When francium potassium bromide (FrK4Br5) (space group Immm) is calculated with r2SCAN+D3(BJ), the lowest zone-center optical phonon frequency (negative if imaginary) is 20.76 cm-1, the mean electronic dielectric constant ε∞ is 2.502 and the static refractive index n(0) averaged over directions is 1.582.
We ran AM05 on aluminum telluride (AlTe) (space group Fm-3m) and found that its V/N is 24.6 Å3/atom.